ZrMoS4, freestanding sheet, ε_biax = +3.6% in plane | PET-OMat-S (machine-learned potential) | strain-induced change in total energy: 31.39 meV atom⁻¹ | average in-plane stress (tensile positive): 3.865 N/m